We ran r²SCAN+rVV10 on the band of the umbrella of CH3 bonded to C (mixed with the wag of CH2 bonded to C and N; 6 modes per cell) at the reacting site after the step Hf(NEtMe)4 → Hf(NEtMe)3* + NEtMe* on clean β-Si$_3$N$_4$(0001) surface (1.5 nm² cell) (remark: such values missed their lab check in r2SCAN+rVV10; the product may have lower forms) and found that its ω$_{harm}$ (intensity-weighted mean) is 1377 1/cm.